Calculated properties

1. AlPO₄ (I4₁/amd): a fit to the RPA's screening (on r²SCAN's bands) inverse screening length 1.54 Å⁻¹
2. NaInSnO₄ (Pmc2₁): HSE06 hybrid DFT mean atomic volume 12.3 Å^3/atom
3. Co₃AlO₆ (R3): the RPA on formation and cohesion (on r²SCAN's orbitals) (remark: from ferromagnetic hcp Co) formation energy from exact exchange plus RPA correlation (EXX+RPA) -1.72 eV/atom
4. MgZrO3 (R3c): DD-r²SCANH with spin-orbit coupling DD-r²SCANH Eg(min. direct) − Eg(fundamental) 0.00 eV
5. BiMn₂O₆ (P-31m): r²SCAN+U G 90 GPa, Young's modulus (Y) 231 GPa
6. BiGeS₄ (P2₁/c): r²SCAN+rVV10 mean atomic volume 24.3 Å^3/atom
7. CdPd₃Te₄ (C2/m): r²SCAN+rVV10 calculated density 8.54 g/cm^3, cohesive energy (E_coh) 3.39 eV/atom, DOS at EF 0.537 per eV per atom
8. Zr3Ti3MnSb2 (P-62m), (21-30) surface: r2SCAN meta-GGA surface formation energy 1.56 J/m^2